Crystal  Symmetry  Functional  Modulus of elasticity in shear [GPa]  Young's modulus of elasticity [GPa]
GdNi2Ga  Pmma  r2SCAN+rVV10  51  132